DFT results

Q: What does DFT-r2SCAN give for an O atom (bonded to 2 In, 1 Ga and 1 Zn; 3.87 Å from the defect) at interstitial H (charge -1; as H on metal; nearest metals In at 1.9 Å, In at 2.0 Å, In at 3.6 Å, In at 3.7 Å and In at 3.7 Å) in low-density a-InGaZnO4 (ρ = 5.53 g/cm³) (remark: such values missed their lab check; a learned potential made the glass; usually not the lowest form at this charge)?
A: The nuclear quadrupole coupling constant C_Q of ¹⁷O is -2.50 MHz and the quadrupolar asymmetry parameter ηQ is 0.45.